Calculated properties

[GGA-PBEsol] ordered Zr0.5Ti0.5Sn (Pmn2_1): enthalpy of formation = -0.40 eV/atom
[PBE+D3(BJ)] CdPTe3 (C2/m): enthalpy of formation = -0.03 eV/atom
[r2SCAN meta-GGA] PtNiSi2 (Pmn2_1), (100) surface, film thickness 5.3 Å (remark: doubtful: it includes the strain energy of another functional's geometry): specific surface energy = 1.68 J/m^2
[LAK] ordered Ta0.5Nb0.5Co2 (F-43m): DOS within ~0.4 eV of EF = 0.884 states/eV per atom, degree of spin polarisation around EF = -17.33 %, highest spin moment of any atom = 1.703 μ_B
[r2SCAN meta-GGA] CuPt-ordered InAs0.5Sb0.5 (R3m), (11-20) surface, film thickness 8.9 Å (remark: doubtful: it includes the strain energy of another functional's geometry): specific surface energy = 0.45 J/m^2
[PBE+D3(BJ)] Bi3SbSeTe5 (Cm), sheet, 1L: enthalpy of formation = -0.14 eV/atom
[r²SCAN+SOC] TiSnSe4 (P2/m), sheet, 2 layers (remark: doubtful: it includes the strain energy of another functional's geometry): cleaving energy = 0.02 J/m^2
[GGA-PBEsol] WFeCo2P2 (Pmn2_1), (100) surface, film thickness 3.6 Å: E_vac − EF = 4.87 eV